Computed values

At the r2SCAN on r2SCAN+rVV10 geometries level, a surface Ni atom (bonded to 4 Si, and to I and Ti of the adsorbate; 0.2 Å above the adsorbate-free surface's top heavy atom) beside intact adsorbed TiI4 on clean NiSi(010) (Pnma setting, b the shortest axis) (adsorbed at an areal density of 0.89/nm²) (remark: the thin slab distorts; the surface is metastable, as it has a lower form; partly dissociated, with a bond stretched by over 18%; at best metastable, as a reacted form is lower) shows a Bader charge of Ni (ground state) of -0.52 e and a Bader charge of Ni (with the core hole, counting its charge) of -0.12 e.
At the r2SCAN on r2SCAN+rVV10 geometries level, a Ni atom (in C5H5Ni; bonded to 5 C, and to 3 Si of the surface) of the adsorbed product of the step Si-H* + NiCp2 → Si-Ni(C5H5)* + CpH on Si(100)-(2×1), with one H on each dimer atom (coverage 0.85 per nm²) (remark: the product may have lower forms) shows a Bader charge of Ni (ground state) of -0.12 e, a Bader charge of Ni (with the core hole, counting its charge) of 0.16 e and an adsorbate's gain of Bader electrons with the core hole (which overstates the charge transfer) of 0.54.
According to r2SCAN, Ni replacing N in Nb4N3 [I4/mmm] (lowest-energy inequivalent site) has a Bader charge of Ni of -1.36 e, a magnetic moment of Ni of 0 μB, a relaxation volume of 9.3 Å³ and a shortest Ni-Nb distance of 2.33 Å.